DFT results

Zr₄ZnSiC₂ in P6̄m2, #187; HSE06; computed band gap: 0.00 eV